Computed values

## rhombohedral Si2GeSn [R3m, No. 160], ε_biax = +2.4% in the (0001) plane
r²SCAN results
strain normal to the (0001) plane: -0.908 %

## low quartz (SiO2), ε_biax = +2% in the (0001) plane
r²SCAN results
strain normal to the (0001) plane: -0.406 %

## 1T-HfSe2 [P-3m1], -2.4% biaxial strain in the (0001) plane
r2SCAN+D3(BJ) results
strain normal to the (0001) plane: 0.983 %

## trigonal TeP2O6F2 [P-3, No. 147], ε_biax = +0.5% in the (0001) plane
HSE06+D3 results
strain normal to the (0001) plane: -0.600 %

## rhombohedral HgCdSeTe [R3m, No. 160], ε_biax = +2% in the (0001) plane
r²SCAN results
strain normal to the (0001) plane: -1.668 %

## Ca2SSe [R-3m], +0.75% biaxial strain in the (0001) plane
r²SCAN results
strain normal to the (0001) plane: -0.527 %

## WSTe [R3m], -0.5% biaxial strain in the (0001) plane
r2SCAN+D3(BJ) results
strain normal to the (0001) plane: 0.289 %

## WMo2O8 [P-3m1], +3% biaxial strain in the (0001) plane
r2SCAN+rVV10 results
strain normal to the (0001) plane: -8.732 %

## rhombohedral Zn4CdSe5 [R3m, No. 160], ε_biax = -1.5% in the (0001) plane
HSE results
strain normal to the (0001) plane: 0.988 %

## trigonal Mo3WS6Te2 [P3m1, No. 156], ε_biax = +1.2% in the (0001) plane
r2SCAN+rVV10 results
strain normal to the (0001) plane: -0.529 %

## GaAl3BAs5 [R3m], +1.5% biaxial strain in the (0001) plane
HSE results
strain normal to the (0001) plane: -0.659 %

## MgCdO2 [R-3m], +2% biaxial strain in the (0001) plane
r²SCAN results
strain normal to the (0001) plane: -1.345 %